ordered Ta₂.₇₅Nb₀.₂₅Se₁₂I [P2] was studied in PBEsol, where its mean interatomic distance between niobium and its 8 nearest neighbouring atoms equals 2.653 angstrom and its mean interatomic distance between tantalum and its 8 nearest neighbouring atoms equals 2.647 angstrom.
Within r2SCAN, Hf2Zr2Ta3NbSn4 [C2] is found to have a mean interatomic distance between niobium and its 8 nearest neighbouring atoms of 2.902 angstrom and a mean interatomic distance between tantalum and its 8 nearest neighbouring atoms of 2.900 angstrom.